[r2SCAN+rVV10] clean (100)-oriented TiN surface, reaction [C4H9S]* + WF6 → F* + [C4H9S]WF5 at a full inhibitor layer of butanethiol (bound by BuSH → C4H9S* + ½ H2; 5.6 per nm²), less one molecule per cell,, surface cell area 1.78 nm² (remark: an unconfirmed saddle; the reference layer relaxed to a lower form): dTS(W–S), reacting atoms = 2.47 Å, dTS(F–Ti), reacting atoms = 2.12 Å, dTS(W–F), reacting atoms = 2.71 Å, dTS(S–Ti), reacting atoms = 2.58 Å